DFT results

- surface formed when 6.8 Br atoms per nm² are added to clean Si(100) with p(2×2) dimer buckling, recoil ejection of Br from the surface, kick along the outward normal to the Br atom, which has 1 Br-Si bond to the surface and is outermost, 1.18 nm² cell at 0 K, one trajectory after a recoil of 4.868 eV: r²SCAN molecular dynamics greatest force pulling the Br back 2.36 eV/Å, rise of the Br at the greatest force 0.62 Å, angle of its flight from the normal (as the Br comes clear) 18 degrees, kinetic energy of its lateral motion (as the Br comes clear) 0.05 eV, kinetic energy of the slab (as the Br comes clear) 0.67 eV, largest displacement in the slab (as the Br comes clear) 0.34 Å